{"formula": "ZrCl4 on hydroxylated rutile SnO2 (110) with 4.7 on-top OH and 4.7 bridging OH groups per nm²", "case": "0.78 intact molecules per nm²", "xc": "ωB97M-V//r2SCAN+rVV10", "remark": "not checked against measurements; depends on the slab's thickness", "adsorption energy (negative if bound) [eV]": -2.10}
{"formula": "InCl3 adsorbed on the hydrogen-terminated Si0.5Ge0.5(100) surface with a (2×1) dimer reconstruction and a single H on each dimer atom", "case": "0.82 intact molecules per nm²", "xc": "HSE06-D3//r2SCAN+rVV10", "remark": "not checked against measurements; one random arrangement of the alloy; counts from the monomer, though the vapour can be largely dimers; at best metastable, as a reacted form is lower in r2SCAN+rVV10", "adsorption energy (negative if bound) [eV]": -0.99}
{"formula": "SiH3(NMe2) adsorbed on α-quartz SiO2(0001) with 9.7 geminal silanols per nm²", "case": "coverage 0.70 per nm², intact", "xc": "RPBE-D3//r2SCAN+rVV10", "remark": "the same calculation in r2SCAN+rVV10 missed its lab check", "adsorption energy (negative if bound) [eV]": -0.50}
{"formula": "CH3C(CH2)NH2 on the (111) surface of copper", "xc": "RPBE//rev-vdW-DF2", "remark": "the same calculation in rev-vdW-DF2 missed its lab check", "adsorption energy (negative if bound) [eV]": 0.05, "formation energy (against CH4(g), NH3(g) and H2(g)) [eV]": 3.70}
{"formula": "AlEt3 adsorbed on β-Si3N4(0001) with 6.0 NH2 and 6.0 NH per nm²", "case": "0.67 intact molecules per nm²", "xc": "rev-vdW-DF2//r2SCAN+rVV10", "remark": "not checked against measurements; counts from the monomer, though the vapour can be largely dimers", "adsorption energy (negative if bound) [eV]": -1.42}
{"formula": "Si2Cl6 adsorption on OH- and H-covered Si(100)-2×1, one OH and one H per dimer, all OH on the same side of the row", "case": "0.85 intact molecules per nm²", "xc": "ωB97M-V//r2SCAN+rVV10", "remark": "not checked against measurements", "adsorption energy (negative if bound) [eV]": -0.75}
{"formula": "Ta(NtBu)(NEt2)3 adsorbed on bare C54-TiSi2(001)", "case": "coverage 0.64 per nm², intact", "xc": "rev-vdW-DF2", "remark": "not checked against measurements; partly dissociated, with a bond stretched by over 18%; the thin slab distorts; the surface is metastable, as it has a lower form; at best metastable, as a reacted form is lower in r2SCAN+rVV10; a bond of the surface opens", "adsorption energy (negative if bound) [eV]": -2.36}
{"formula": "MoF6 on O-precovered Ru(0001) (quarter monolayer, hcp hollows, 2×2 periodicity)", "case": "0.99 intact molecules per nm²", "xc": "vdW-DF2", "remark": "not checked against measurements; partly dissociated, with a bond stretched by over 18%", "adsorption energy (negative if bound) [eV]": -0.46}
{"formula": "acetic acid adsorbed on amorphous Al2O3 with 7.2 OH per nm²", "case": "coverage 0.90 per nm², intact", "xc": "r2SCAN+rVV10", "remark": "not checked against measurements; one small patch, and a learned potential made the glass; the surface is metastable, as it has a lower form", "adsorption energy (negative if bound) [eV]": -1.43}
{"formula": "COS adsorbed on bare anatase TiO2(101)", "case": "coverage 0.86 per nm², intact", "xc": "HSE06-D3//r2SCAN+rVV10", "remark": "not checked against measurements", "adsorption energy (negative if bound) [eV]": -0.51}
{"formula": "SiH2F2 adsorbed on Si-terminated tetragonal WSi2(112)", "xc": "RPBE//rev-vdW-DF2", "remark": "the same calculation in rev-vdW-DF2 missed its lab check", "adsorption energy (negative if bound) [eV]": 0.09, "formation energy (against HF(g), SiH4(g) and H2(g)) [eV]": -2.13}
{"formula": "atomic F on unsupported 1L WS2", "case": "adsorbate density 0.72 nm^-2", "xc": "r2SCAN+rVV10", "remark": "not checked against measurements", "adsorption energy (negative if bound) [eV]": -1.32, "adsorption energy (against half a free F2 molecule) [eV]": -0.45}
{"formula": "PH3 adsorbed on Ge(100)-(2×1), with one H on each dimer atom", "case": "coverage 0.78 per nm², intact", "xc": "HSE06-D3//r2SCAN+rVV10", "remark": "not checked against measurements", "adsorption energy (negative if bound) [eV]": -0.34}
{"formula": "RuO4 adsorbed on hydroxylated bixbyite Y2O3(111), with 3.1 bridging OH per nm²", "case": "coverage 0.52 per nm², intact", "xc": "HSE06-D3//r2SCAN+rVV10", "remark": "not checked against measurements; the gap nearly closes, so it's sensitive to the cell and method", "adsorption energy (negative if bound) [eV]": -1.31}
{"formula": "Mo(N(CH3)2)4 adsorbed on Mo(110) precovered with 11.4 H per nm²", "case": "supercell area of 1.75 nm²", "xc": "rev-vdW-DF2", "remark": "this method missed its lab check on clean surfaces", "adsorption energy (negative if bound) [eV]": -2.92}
{"formula": "atomic Cl adsorbed on fluorinated MgO(111), with 13.1 bridging F per nm²", "case": "adsorbate density 1.09 nm^-2", "xc": "ωB97M-V//r2SCAN+rVV10", "remark": "not checked against measurements", "adsorption energy (negative if bound) [eV]": -0.06, "adsorption energy (against half a free Cl2 molecule) [eV]": 1.19}
{"formula": "SiH3I adsorbed on Si-terminated NiSi2(111)", "xc": "rev-vdW-DF2", "remark": "this method missed its lab check", "adsorption energy (negative if bound) [eV]": -0.39, "formation energy (against SiH4(g), HI(g) and H2(g)) [eV]": -1.04}
{"formula": "InMe3 adsorbed on bare hexagonal La2O3(0001)", "case": "coverage 0.83 per nm², intact", "xc": "ωB97M-V//r2SCAN+rVV10", "remark": "not checked against measurements", "adsorption energy (negative if bound) [eV]": -1.74}
{"formula": "Al(EtCp)(CH3)2 adsorbed on Al/Ir-terminated IrAl(110)", "xc": "RPBE//rev-vdW-DF2", "remark": "the same calculation in rev-vdW-DF2 missed its lab check", "adsorption energy (negative if bound) [eV]": -1.00, "formation energy (against Al(s), CH4(g) and H2(g)) [eV]": 8.34}
{"formula": "W(CO)6 adsorption on the pristine TiN(111) slab with Ti termination", "case": "1.08 intact molecules per nm²", "xc": "vdW-DF2", "remark": "the same calculation in r2SCAN+rVV10 missed its lab check", "adsorption energy (negative if bound) [eV]": -7.12}
{"formula": "AlCl3 adsorbed at the bare (100) facet of TaC", "case": "0.78 intact molecules per nm²", "xc": "vdW-DF2", "remark": "the same calculation in r2SCAN+rVV10 missed its lab check; counts from the monomer, though the vapour can be largely dimers", "adsorption energy (negative if bound) [eV]": -2.00}
{"formula": "InCl3 adsorbate on a hydroxylated monoclinic ZrO2(-111) surface with a bridging OH coverage of 4.5 per nm²", "case": "0.75 intact molecules per nm²", "xc": "HSE06-D3//r2SCAN+rVV10", "remark": "not checked against measurements; counts from the monomer, though the vapour can be largely dimers; a bond of the surface opens", "adsorption energy (negative if bound) [eV]": -3.34}
{"formula": "CoCp2 adsorbed on fluorinated monoclinic HfO2(-111), with 18.3 F per nm²", "case": "0.76 intact molecules per nm²", "xc": "HSE06-D3//r2SCAN+rVV10", "remark": "not checked against measurements; the surface is metastable, as it has a lower form; a bond of the surface opens", "adsorption energy (negative if bound) [eV]": -0.84}
{"formula": "C2H4(ads) on Ti5Si3(0001) with Si/Ti termination", "xc": "RPBE//rev-vdW-DF2", "remark": "the same calculation in rev-vdW-DF2 missed its lab check; its magnetic state may differ from rev-vdW-DF2's; the program warned about an electronic state", "adsorption energy (negative if bound) [eV]": -1.07, "formation energy (against CH4(g) and H2(g)) [eV]": 1.36}
{"formula": "octafluorocyclobutane adsorbed on Ir(111), with a quarter layer of O in fcc hollows (2×2)", "case": "coverage 0.98 per nm², intact", "xc": "vdW-DF2", "remark": "not checked against measurements", "adsorption energy (negative if bound) [eV]": -0.37}
{"formula": "acetylacetone (enol) adsorbed on hydroxylated bixbyite In2O3(111), with 3.4 bridging OH per nm²", "case": "0.56 intact molecules per nm²", "xc": "rev-vdW-DF2//r2SCAN+rVV10", "remark": "not checked against measurements; at best metastable, as a reacted form is lower in r2SCAN+rVV10; a bond of the surface opens", "adsorption energy (negative if bound) [eV]": -0.76}
{"formula": "H2O on a GaN(0001) slab with 75% as many F as top Ga atoms", "case": "0.95 intact molecules per nm²", "xc": "rev-vdW-DF2//r2SCAN+rVV10", "remark": "not checked against measurements; the slab has an unscreened polarization field; a bond of the surface opens", "adsorption energy (negative if bound) [eV]": -1.67}
{"formula": "SiH2Br2 adsorbed on Si-terminated HfSi(210) (axes b < c < a)", "xc": "rev-vdW-DF2", "remark": "this method missed its lab check; some starts fell apart, so it may be short-lived", "adsorption energy (negative if bound) [eV]": -2.04, "formation energy (against HBr(g), SiH4(g) and H2(g)) [eV]": -3.56}
{"formula": "atomic Br on unsupported 1L MoS2", "case": "adsorbate density 0.72 nm^-2", "xc": "ωB97M-V//r2SCAN+rVV10", "remark": "not checked against measurements", "adsorption energy (negative if bound) [eV]": -0.35, "adsorption energy (against half a free Br2 molecule) [eV]": 0.67}
{"formula": "SF6 adsorbed on bare NiSi(010), in the setting Pnma, whose b is the shortest axis", "case": "coverage 0.89 per nm², intact", "xc": "r2SCAN+rVV10", "remark": "not checked against measurements; the thin slab distorts; the surface is metastable, as it has a lower form; at best metastable, as a reacted form is lower in r2SCAN+rVV10", "adsorption energy (negative if bound) [eV]": -0.26}
{"formula": "SiI3CH2CHCH2/IrSi(011), Si-terminated, axes b < a < c", "xc": "rev-vdW-DF2", "remark": "this method missed its lab check", "adsorption energy (negative if bound) [eV]": -1.60, "formation energy (against CH4(g), SiH4(g), HI(g) and H2(g)) [eV]": -0.79}
{"formula": "1,2,4-triazole adsorbed on bare Co(0001)", "case": "1.19 intact molecules per nm²", "xc": "vdW-DF2", "remark": "the same calculation in r2SCAN+rVV10 missed its lab check", "adsorption energy (negative if bound) [eV]": -0.75}